DFT results

formula	case	theory	magnetization M [μ_B/atom]
FeCoNi	(010) film, about 9 Å thick (on the ordered crystal's own axes), with Ru for the outermost Fe	DFT-r2SCAN	1.5